DFT results

one CO molecule on free-standing graphene with a hexagonal pore made by removing one C6 ring, in a dissociated chemisorbed configuration
functional: r²SCAN+rVV10
remark: one such state, which may not be the lowest
distance d_CM along the surface normal from the sheet's mid-plane to the centre of mass: 0.00 Å
in-plane radial distance r of the center of mass from the defect center: 0.85 Å
Bader charge of the molecule's atoms together: -0.99 e
shortest C(molecule)–C(sheet) distance: 1.46 Å
distance between the closest pair of molecule O and sheet C atoms: 1.45 Å
O-C distance between the molecule's formerly bonded atoms: 2.977 Å

one Cl2 molecule on free-standing monolayer H-phase MoS2 with a seven-atom vacancy of one Mo and its six S neighbours, in a dissociated chemisorbed configuration
functional: r²SCAN+rVV10
remark: one such state, which may not be the lowest
distance d_CM along the surface normal from the sheet's mid-plane to the centre of mass: 0.00 Å
in-plane radial distance r of the center of mass from the defect center: 0.75 Å
Bader charge of the molecule's atoms together: -1.10 e
distance between the closest pair of molecule Cl and sheet Mo atoms: 2.38 Å
Cl-Cl distance between the molecule's formerly bonded atoms: 3.436 Å
maximum atomic displacement Δr_max within the membrane: 0.30 Å